DFT results

β-phase Si3N4(0001) covered by 6.0 OH and 6.0 NH per nm², reaction MoF6 → MoF5* + F* (opening one of the surface's Si-N bonds), supercell area of 1.50 nm² | rev-vdW-DF2//r2SCAN+rVV10 (remark: r2SCAN+rVV10 missed its lab check on barriers; a lower path may exist; includes a surface proton's move; other bonds change too; the slab has a lower form) | barrier height measured from the adsorbed state 2.71 eV
Si(100)-(2×1), with one H on each dimer atom, etch step (*Ge)(*Si)(*SiH)SiF + HF(g) → (*Ge)(*Si)SiF2 + *SiH2 (HF breaking the Si-Si dimer bond; Ge in place of one of the site's Si neighbours), 1.18 nm² cell | rev-vdW-DF2//r2SCAN+rVV10 (remark: r2SCAN+rVV10 missed its lab check on barriers) | barrier height measured from the adsorbed state 1.41 eV | energy of the TS referenced to the separated reactants 1.07 eV | Eb,rev 2.50 eV